We ran WC on Ag2 Co1 Cu3 (No. 164) and found that its magnetic moment is 0.27 μB per atom. We ran PBEsol on a (010)-oriented surface of Al2 O7 Si2 (No. 12) (thickness t = 12.2 Å) and found that its calculated band gap E_g is 4.59 eV. When the point defect Sc_{Zr} in ZrMo2 Laves phase (sublattice concentration 1/8) is calculated with MACE-MPA-0 (machine-learned potential), the substitutional energy is 0.33 eV. We ran PBEsol on the neutral point defect N_{i} in Al2 B1 Fe6 (No. 189) (27-atom simulation cell) and found that its largest host-atom relaxation distance is 0.167 Å. When a (001)-oriented surface of In2 Mg5 Sn2 (No. 12) (thickness t = 18.5 Å) is calculated with SOGGA (remark: doubtful: it includes the strain energy of another functional's geometry), the E_surf is 0.70 J/m^2. When a (110)-oriented surface of Pd2 Sc3 (No. 123) (thickness t = 4.6 Å) is calculated with HSE06, the near-Fermi-level density of states (DOS, window half-width ≈ 0.2 eV) is 0.730 states/eV per atom. We ran TASK on the (100) surface of InAl4P2As3 (Imm2) (8.0 Å film) and found that its electron affinity (EA) is 3.70 eV. We ran PBEsol on a (100)-oriented surface of hafnium dioxide (HfO2) (No. 31) (thickness t = 6.8 Å) and found that its E_surf is 1.72 J/m^2.